{"formula": "cubic RuPt7Al8", "sg": "No. 221", "xc": "PET-OMat-S (machine-learned potential)", "mixing energy relative to RuAl and PtAl in the Pm-3m structure [meV per atom]": -25.18, "Poisson's ratio (Voigt–Reuss–Hill average)": 0.412}
{"formula": "Ru5Pt3Al8", "sg": "Pm-3m", "xc": "LDA", "remark": "doubtful: it includes the strain energy of another functional's geometry", "mixing energy relative to RuAl and PtAl in the Pm-3m structure [meV per atom]": -131.7}